compound	space group	theory	spontaneous polarization [μC/cm2]
CdMg₄Se₅	P3m1, #156	r²SCAN, at 0 K, by one route	49.9